Calculated properties

Crystal; Case; Functional; Remark; Initial-state O 1s binding-energy shift (relative to its element's mean in the defect-free film) [eV]; Initial-state O 1s binding-energy shift (relative to the same atom without the defect) [eV]
a-InGaZnO4 cooled at a rate of 270 × 10¹² K/s; "O atom (bonded to 1 In and 3 Zn; 3.12 Å from the defect) at an O vacancy holding two H (charge +2; as one H on metal and a hydroxyl; the missing O was bonded to 3 Zn; nearest metals Zn at 1.8 Å, Zn at 2.2 Å, Zn at 2.5 Å, Zn at 3.2 Å and In at 3.7 Å)"; r²SCAN; "not checked against measurements; a learned potential made the glass; without the cell's charged background, about 0.2 eV higher per unit of positive charge; with the core hole its sign may differ"; 0.74; 0.48